Simulation summary

| Formula | Symmetry | Functional | Remark | Result |
|---|---|---|---|---|
| Sn₂CdI₃Br₃ | Cm | HSE06 hybrid DFT | - | orientationally averaged effective hole mass (harmonic average) 0.700 mₑ |
| TiP2S6 | R3 | rVV10 | - | orientationally averaged effective hole mass (harmonic average) 1.220 mₑ; G_H 14.65 GPa; Young's modulus E in the Hill approximation 36.28 GPa; elastic modulus C11 70.15 GPa; elastic modulus C12 20.79 GPa; elastic modulus C13 3.16 GPa |
| AuAsSe₄ | P1̄ | rVV10 | doubtful | orientationally averaged effective hole mass (harmonic average) 0.727 mₑ |
| AgYSe₂ | P3̄m1 | DFT (PBEsol) | - | orientationally averaged effective hole mass (harmonic average) 0.281 mₑ; G_H 22.18 GPa; Young's modulus E in the Hill approximation 60.00 GPa; elastic modulus C11 106.4 GPa; elastic modulus C12 48.12 GPa |
| In₂TeS₄ | C2/m | rev-vdW-DF2 | - | orientationally averaged effective hole mass (harmonic average) 0.706 mₑ |
| SrBa₂S₃ | P3̄m1 | DFT-LDA | - | orientationally averaged effective hole mass (harmonic average) 0.542 mₑ |
| RbCsHOCl | P1 | GAM | doubtful | orientationally averaged effective hole mass (harmonic average) 2.516 mₑ |
| Al₃AsSb₂ | Imm2 | r2SCAN meta-GGA | - | orientationally averaged effective hole mass (harmonic average) 0.225 mₑ |
| CdAgPO₄ | I4̄ | TASK | - | orientationally averaged effective hole mass (harmonic average) 3.620 mₑ |
| AlCsH₄ | F4̄3m | DFT (PBEsol) | doubtful | orientationally averaged effective hole mass (harmonic average) 1.370 mₑ |
| Zn₂Cd₂SSe₃ | Amm2 | r2SCAN meta-GGA | - | orientationally averaged effective hole mass (harmonic average) 0.288 mₑ; frequency of the highest optical mode at Γ in the computed cell 271.4 cm^-1 |
| Ga₂Ge₂O₇ | C2/m | r2SCAN meta-GGA | - | orientationally averaged effective hole mass (harmonic average) 1.853 mₑ |